Computed values

IrCoSb$_2$O$_8$ (P$\bar{1}$), +0.75% biaxial strain in the (010) plane / DFT (r2SCAN) / mean atomic volume: 11.3 A^3/atom
V$_3$MoO$_8$ (P2/m) / PET-OMat-S (machine-learned potential) (remark: doubtful: it relaxed to a cell whose proportions differ from the given one's by over 8%) / lowest optical phonon frequency at Γ (imaginary shown as negative): 124.1 1/cm
PuCl$_3$ (P6$_3$/mmc) / SevenNet-l3i5 (machine-learned potential) / lowest optical phonon frequency at Γ (imaginary shown as negative): 26.89 1/cm
VTlN$_2$ (Fd$\bar{3}$m) / SG4 / Poisson's ratio (Voigt–Reuss–Hill average): 0.405 / aggregate compressional wave velocity V$_P$: 4.647 km/s / transverse sound velocity v$_t$ of the polycrystalline aggregate: 1.857 km/s / Debye temperature Θ$_D$ from the average sound velocity: 242.9 K